Calculated properties

Li$_2$Be$_2$SiAs [P4mm] | r2SCAN+rVV10 | density 2.68 g/cc | formation energy ΔE$_{cp}$ relative to the most competing phases 126 meV per atom | E$_{coh}$ per atom 3.44 eV/atom | total density of states (TDOS) at E$_F$ 0.11 per eV per atom
Cs$_2$Hg$_3$Ge$_2$S$_8$ [P$\bar{1}$] | r2SCAN+rVV10 | m*$_{DOS}$,e 0.37 m_e | effective electron mass m$_n$* in the direction of lowest mass 0.24 m_e | effective electron mass m$_n$* in the direction of largest mass 0.60 m_e | interband spacing to the next-higher band at the electron band edge 0.51 eV | m*$_{DOS}$,h 2.37 m_e | hole effective mass in the lightest direction 0.78 m_e
BaCd$_2$ [Imma] | rev-vdW-DF2 | V/N 31.2 A^3/atom
CoP$_2$ [Pa$\bar{3}$] | r2SCAN meta-GGA | density 5.06 g/cc | formation energy ΔE$_{cp}$ relative to the most competing phases 253 meV per atom | E$_{coh}$ per atom 4.10 eV/atom | total density of states (TDOS) at E$_F$ 0.96 per eV per atom [experiment: CoP2 (monoclinic, P21/c): density = 5.08 g/cm³ (300 K)]
BaZn$_2$ [P6/mmm] | r2SCAN meta-GGA | V/N 28.2 A^3/atom
zinc-blende ZnS [F-43m] | r2SCAN, Reuss's bound at 300 K | Reuss bulk modulus K$_R$ at 300 K (r2SCAN) 76.2 GPa [experiment: bulk modulus = 77.1 GPa (sphalerite, 298 K, adiabatic)]
Mo$_2$H$_3$ [P$\bar{3}$m1] | r2SCAN meta-GGA | E$_f$ 0.00 eV/atom
Hg2As3Br [C2/c] | G0W0 from r2SCAN (with r2SCAN's spin-orbit coupling added) | smallest vertical gap minus band gap by single-shot GW including spin-orbit effects 0.31 eV
Ra$_3$Au$_2$ [P4/mbm] | PBEsol with the coupling to phonons | linear specific heat coefficient 4.76 mJ/(mol K²)
rhombohedral Sn2AsBr [R-3m] | HSE06 hybrid DFT | calculated electronic band gap 0.00 eV
SrCaO2 [R-3m], gap: G0W0 | the Bethe-Salpeter equation (on r2SCAN's bands, from G0W0's gap) | calculated E$_{opt}$ (lowest bright exciton, QP gap from G0W0) 5.60 eV
zinc-blende CdS | r2SCAN meta-GGA | calculated electronic band gap 1.54 eV [experiment: band gap = 2.4 eV (zincblende, 300 K, direct)]
vacancy-ordered double perovskite Cs$_2$TeI$_6$ | r2SCAN+rVV10 with independent particles and r2SCAN+rVV10's gap, where absorption reaches 1 per μm (remark: by direct transitions alone, 0.34 eV above the indirect gap) | photon energy at which the absorption coefficient reaches 1 μm⁻¹ 1.80 eV
KB$_2$PO$_6$ [Cc], gap: HSE06, wavelength: 250, thickness: 500 | r2SCAN+rVV10 | calculated Kane energy E$_P$ of the lowest direct interband transition 0.11 eV
AsPSe$_3$ [P3] | r2SCAN+rVV10 with independent particles and HSE06's gap, where absorption reaches 1 per μm (remark: by direct transitions alone, 0.06 eV above the indirect gap) | photon energy at which the absorption coefficient reaches 1 μm⁻¹ 1.42 eV
Hg2Ti2O(PO4)2 [I4/m] | r2SCAN+rVV10 | calculated Kane energy E$_P$ of the lowest direct interband transition 0.01 eV